Calculated properties

When a near-interface Ge dangling bond with two Si and one Ge back-bonds at SiO₂ on strain-relaxed Si₀.₇₅Ge₀.₂₅(001) (1.4 Å into the Si0.75Ge0.25 from interface 1, total charge 0, reaction: Ge• + H2O → Ge-OH + H) is calculated with LC-ωPBE (remark: one path at one site in one model; the bonds that change differ from those named; the released atom ends up bonded, not free; more than one step, with one saddle converged; not checked against measurements), the energy at the top of the minimum-energy path relative to the unreacted neutral dangling bond and isolated H₂O is 2.20 eV.